Simulation summary

We ran r2SCAN+D3(BJ) on GaAl3N3P in Amm2 and found that its formation energy is -0.93 eV/atom.
We ran HSE06 on CuInBi in P6_3mc and found that its formation energy is 0.07 eV/atom.